Task: estimate the r²SCAN+rVV10 result for bis(cyclopentadienyl)ruthenium adsorbed on a full inhibitor layer of acetylacetone (enol) (bound by Hacac → C5H7O2* + ½ H2; 2.7 per nm²) on Cu(111) (clean surface) (cell footprint 1.48 nm²) (remark: the inhibitors move aside, over an unknown barrier).
Answer: shortest distance from the molecule's H to the surface's Cu 2.89 Å, z-position of the precursor Ru relative to the top heavy atom of the undisturbed layer 1.2 Å and Bader net charge of the adsorbate -0.04 e